DFT results

## GeTe, 2D sheet
PBE results
VBM depth below vacuum: 4.24 eV

## SnS2, 2D sheet, +0.75% in-plane biaxial strain
LDA results
VBM depth below vacuum: 6.94 eV

## ZrPtSe2Te2, 2D sheet
revTPSS results
remark: doubtful
VBM depth below vacuum: 4.84 eV

## MoSSe, 2D sheet, uniaxial strain of -1.5% in the sheet plane, transverse to the shortest primitive vector
PBEsol results
remark: doubtful
VBM depth below vacuum: 6.03 eV

## WSSe, sheet, +1.2% biaxial strain in its plane
HSE06@PBE results
remark: doubtful
VBM depth below vacuum: 5.98 eV

## GaTe, 2D sheet
PBEsol results
VBM depth below vacuum: 5.30 eV

## HfZrSnS6, 2D sheet, +1.2% in-plane biaxial strain
PBE results
VBM depth below vacuum: 6.72 eV

## InGa5Te6, 2D sheet, +1.2% in-plane biaxial strain
PBE0@PBE results
VBM depth below vacuum: 5.79 eV

## Ge2SSe, sheet, +1% biaxial strain in its plane
HSE06@PBE results
VBM depth below vacuum: 4.71 eV

## SnZnO2, 2D sheet
PBEsol results
remark: doubtful
VBM depth below vacuum: 6.69 eV

## Sb2STe2, sheet
PBEsol results
remark: doubtful
VBM depth below vacuum: 5.72 eV

## Hg6Si2O7, 2D sheet, -1.2% uniaxial strain along the shortest lattice vector
LDA results
VBM depth below vacuum: 4.98 eV

## Ge2MoCrTe6, 2D sheet
PBE results
VBM depth below vacuum: 5.05 eV

## CrCl3, 2D sheet, -1.5% in-plane biaxial strain
MS2 results
VBM depth below vacuum: 7.22 eV

## Ge2SeTe, sheet, +3% biaxial strain in its plane
LDA results
VBM depth below vacuum: 4.69 eV

## Sb2OS2, sheet
HSE06 results
VBM depth below vacuum: 5.91 eV

## WMo2S6, 2D sheet
HSE06@PBE results
VBM depth below vacuum: 6.02 eV

## BiPN2F2, sheet
PBE+D3(BJ) results
VBM depth below vacuum: 5.32 eV

## Hg2CrO4, 2D sheet, cell parameters taken from Hg2MoO4
PBE results
remark: doubtful
VBM depth below vacuum: 7.37 eV

## Pb2SSe, 2D sheet, uniaxial strain of +2% in the sheet plane, transverse to the shortest primitive vector
PBEsol results
remark: doubtful
VBM depth below vacuum: 4.28 eV

## MoSeTe, 2D sheet, +3% in-plane biaxial strain
r2SCAN results
remark: doubtful
VBM depth below vacuum: 5.71 eV

## MoCl3, 2D sheet, +1.2% in-plane biaxial strain
PBEsol results
VBM depth below vacuum: 5.25 eV

## GeSe, 2D sheet
PBE results
VBM depth below vacuum: 4.55 eV

## BiSbS3, 2D sheet, +1.6% in-plane biaxial strain
optB88-vdW results
remark: doubtful
VBM depth below vacuum: 6.59 eV

## GeSb2STe3, 2D sheet, ΔL/L_0 = +3% along the in-plane direction orthogonal to a shortest lattice vector, other dimensions clamped
PBEsol results
remark: doubtful
VBM depth below vacuum: 5.07 eV

## Hf3S4Se2, 2D sheet
r2SCAN results
remark: doubtful
VBM depth below vacuum: 6.26 eV

## Zn3CdBr8, 2D sheet, cell parameters taken from Zn3CoBr8
HSE06 results
VBM depth below vacuum: 7.74 eV

## SnGeS4, 2D sheet, uniaxial strain of +1% in the sheet plane, transverse to the shortest primitive vector
MS2 results
VBM depth below vacuum: 6.82 eV

## SnGeSeTe, 2D sheet
rev-vdW-DF2 results
remark: doubtful
VBM depth below vacuum: 4.88 eV

## B2PN, 2D sheet, +0.8% uniaxial strain along the shortest lattice vector
PBE results
VBM depth below vacuum: 5.05 eV

## KBiCl4, 2D sheet
PBEsol results
VBM depth below vacuum: 7.40 eV

## SnSSe, sheet
HSE06@PBE results
remark: doubtful
VBM depth below vacuum: 6.60 eV